First-principles data

DFT-HSE06 gives the point defect V_O[0] (next to 4 La) in La6ZrO12 (R-3) (38-atom simulation cell) a near-Fermi-level density of states (DOS, window half-width ≈ 0.4 eV) of 0.716 states/eV per atom.
DFT-HSE06 gives Sc4As2SeS (P2/m) a near-Fermi-level density of states (DOS, window half-width ≈ 0.4 eV) of 0.323 states/eV per atom.